Cu3W (Pm-3m) (using the WRu3 cell parameters) was studied in AM05, where its magnetic moment equals 0.3 μ_B/atom.

VWC (P-3m1) was studied in PET-MAD-S 1.6 (machine-learned potential), where its polycrystalline shear modulus in the Voigt-Reuss-Hill approximation equals 130.8 GPa, its polycrystalline Young's modulus (Hill) equals 337.6 GPa, its elastic constant C11 equals 478.1 GPa, its elastic constant C12 equals 142.5 GPa, its elastic constant C13 equals 172.5 GPa and its elastic constant C33 equals 483.6 GPa.